PET-OMat-S (machine-learned potential) run on CaIr3Sc2 (P4/mmm) finished: average volume per atom = 17.9 A^3/atom
MS-PBEl run on BeCdTe4Zn2 (R3m) (remark: doubtful: the cell isn't fully relaxed) finished: average volume per atom = 28.8 A^3/atom